DFT results

GeSi$_2$N$_4$ (P2$_1$/m), neutral Ge monovacancy (VGe), supercell of 28 atoms by PBE -> mean outward displacement of first-shell atoms from the defect site 0.090 Å, largest host-atom relaxation distance 0.147 Å